DFT results

Within DFT-HSE06, copper substituting for mercury in triclinic Cd2 Hg1 S3 (P1) (1 of 6 replaced) is found to have a computed largest Eg near the Fermi energy of 0.696 eV, a computed energy of the lowest unoccupied state relative to the highest occupied state of 0.655 eV, a M_tot per cell of 1 μ_B and a maximum local spin moment of 0.548 μ_B.
Sulfur substituting for fluorine in trigonal Al1 F6 Mn1 Tl1 (P312) (1 of 18 replaced) was studied in DFT-HSE06, where its computed largest Eg near the Fermi energy equals 2.466 eV, its computed energy of the lowest unoccupied state relative to the highest occupied state equals 1.823 eV, its M_tot per cell equals 14 μ_B and its maximum local spin moment equals 4.465 μ_B.
Within DFT-r2SCAN, antimony substituting for sulfur (site 2 of 5) in trigonal Cd1 S5 Se3 Zn7 (P3m1) (1 of 15 replaced) (remark: doubtful: the moment doesn't fit the electron count, so bands are partly filled on this k-mesh) is found to have a computed largest Eg near the Fermi energy of 1.505 eV and a computed energy of the lowest unoccupied state relative to the highest occupied state of 0.000 eV.
orthorhombic ordered Cd0.75Hg0.25Te (Pmm2) was studied in r2SCANh, where its computed largest Eg near the Fermi energy equals 1.234 eV and its computed energy of the lowest unoccupied state relative to the highest occupied state equals 1.234 eV. In experiments on Cd0.75Hg0.25Te (alloy, F-43m), the optical gap is 1.03 eV (film, electrodeposited, annealed at 300 C, optical absorption).